Computed values

[G0W0@ωB97X-D3(BJ)//ωB97X-D3(BJ)] gaseous WCl5(C2H4), name: pentachloro(ethylene)tungsten (remark: not checked against measurements): vertical ionization energy from occupied level 1 (counted from the HOMO, degenerate levels as one) = 8.6 eV, vertical ionization energy from occupied level 2 (counted from the HOMO, degenerate levels as one) = 10.8 eV, vertical ionization energy from occupied level 3 (counted from the HOMO, degenerate levels as one) = 11.1 eV, vertical ionization energy from occupied level 4 (counted from the HOMO, degenerate levels as one) = 11.3 eV, vertical ionization energy from occupied level 5 (counted from the HOMO, degenerate levels as one) = 11.6 eV, vertical ionization energy from occupied level 6 (counted from the HOMO, degenerate levels as one) = 12.9 eV
[r²SCAN ΔSCF] amorphous InGaZnO₄, metal atom (of those within 4 Å) whose 1s level changes most at an O vacancy (charge +2) (remark: not checked against measurements; a learned potential made the glass; without the cell's charged background, about 0.2 eV higher per unit of positive charge; some sites include a lasting rearrangement of the glass): ΔE_B(In 3d) relative to the In average in the defect-free film (mean of 24 sites where the atom is In) = 0.41 eV, minimum In 3d core-level binding-energy shift over 24 In sites (relative to the In mean in the defect-free film) = -0.17 eV, highest indium 3d binding-energy shift among the 24 sites occupied by indium, with that element's mean in the defect-free film taken as zero = 0.84 eV
[rev-vdW-DF2//r²SCAN+rVV10] α-quartz SiO2(10-10) with 7.6 vicinal silanols per nm², after adsorbing 6.1 HF per nm², removal of one surface atom as H2O(g), 1.31 nm² cell (remark: not checked against measurements; an upper bound): energy of removal at the most favourable site found, using surface ligands where any are needed = 0.68 eV
[PBEsol on HSE06 geometries] baddeleyite (zirconium oxide), Cl substituting for O paired with Sr substituting for Zr (Cl(O)–Sr(Zr)), charge -2, spin 1/2, on the O site with 3 Zr at a mean 2.09 Å, about C1 symmetry, nucleus: Zr with 6 O at 2.03 to 2.30 Å and 1 Cl at 2.49 Å, with the most spin: net spin within the atom's Voronoi cell = 0.309 electrons
[LAK on r²SCAN geometries] amorphous In-Ga oxide (In:Ga = 1:1), O atom (bonded to 3 In and 1 Ga; 3.33 Å from the defect) at an O vacancy with one H 3.2 Å away (charge -1; as H on metal; the missing O was bonded to 3 In and 1 Ga; the metals nearest to the vacant site are Ga at 1.7 Å, In at 1.8 Å, In at 2.5 Å, Ga at 3.6 Å and Ga at 3.7 Å) (remark: such values missed their lab check; a learned potential made the glass; metals trap two of the electrons, and in HSE06 such forms are almost never as stable as charge +1): oxygen-17 quadrupolar coupling C_Q = -1.30 MHz
[r²SCAN on r²SCAN+rVV10 geometries] hydroxylated α-Al₂O₃(0001) surface with 5.1 terminal and 5.1 bridging OH groups per nm², C atom (in C2H8N, which has no bond to the surface; bonded to 3 H and N; one of 2 alike) of reacted HNMe2 (turned into C2H8N (with H from the slab, with no bond to the surface)), coverage 0.73 per nm² (remark: other products may be lower): Bader atomic charge q(C) in the electronic ground state = 0.38 e, QTAIM charge of C in the presence of the core hole, including the hole's charge = -0.76 e, adsorbate's uptake of Bader electrons in response to core ionisation (overstates the charge transfer) = 0.09, spread of the C 1s initial-state shifts across like atoms (highest minus lowest) = 0.19 eV
[HSE06 on r²SCAN geometries] a-InGaZnO (In:Ga:Zn = 2:3:1), Zn atom (bonded to 4 O at 1.89 to 2.14 Å), defect-free, quenched sample 8 (remark: such values missed their lab check; a learned potential made the glass): ⁶⁷Zn quadrupole coupling C_Q (eQV_zz/h) = 27.0 MHz
[r²SCAN on r²SCAN+rVV10 geometries] aminated m-HfO₂(001) with 3.8 bridging NH₂/nm² and 3.8 bridging OH/nm², surface Hf atom (bonded to 6 O; 1.7 Å below the adsorbate-free surface's top heavy atom) beside intact adsorbed hexafluoroacetylacetone (enol), coverage 0.95 per nm² (remark: the surface is metastable, as it has a lower form; at best metastable, as a reacted form is lower; a bond of the surface opens): Bader atomic charge q(Hf) in the electronic ground state = 2.61 e, QTAIM charge of Hf in the presence of the core hole, including the hole's charge = 2.76 e